Computed values

At the DFT (PBEsol) level, ScAl₂CNO in R-3m, No. 166 shows a lowest zone-centre optic mode frequency (negative when imaginary) of 110.5 cm-1.
According to DFT (PBEsol), SrGa₂O₄ in C2, No. 5 has a lowest zone-centre optic mode frequency (negative when imaginary) of 55.64 cm-1, a direction-averaged optical dielectric constant of 3.460 and a direction-averaged n(0) of 1.860.
According to DFT (PBEsol), 2H-ScCuO2 in P63/mmc has a lowest zone-centre optic mode frequency (negative when imaginary) of 52.08 cm-1.
According to DFT (r2SCAN), Nb₅Ag in Cmmm, No. 65 (with the lattice vectors of Nb₅Cu) has a lowest zone-centre optic mode frequency (negative when imaginary) of 109.7 cm-1.
According to DFT (r2SCAN), In₅AlAs₃Bi₃ in P3m1, No. 156 (under uniaxial strain of -1% in the [11-20] direction) has a lowest zone-centre optic mode frequency (negative when imaginary) of 19.17 cm-1.
According to DFT (r2SCAN), hexagonal CdSe (+3.38% shear, axes [1-100] and [0001]) has a lowest zone-centre optic mode frequency (negative when imaginary) of 33.96 cm-1, a κ_L (⊥ c, 300 K) of 7.215 W/m-K and a lattice thermal conductivity parallel to c (300 K) of 7.407 W/m-K. As measured, unstrained CdSe (hexagonal, P63mc) has a thermal conductivity of 6.9 W/(m K) (single crystal, along c). As measured, unstrained CdSe (hexagonal, point group 6mm, P63mc) has a thermal conductivity of 6.2 W/(m K) (single crystal, in the basal plane, 293 K).
At the DFT (PBEsol) level, KZn₂InSe₄ in I222, No. 23 shows a lowest zone-centre optic mode frequency (negative when imaginary) of -61.18 cm-1, a direction-averaged optical dielectric constant of 6.783 and a direction-averaged n(0) of 2.604.
At the DFT (PBEsol) level, GaAlB₂Sb₄ in Pmm2, No. 25 shows a lowest zone-centre optic mode frequency (negative when imaginary) of 61.15 cm-1.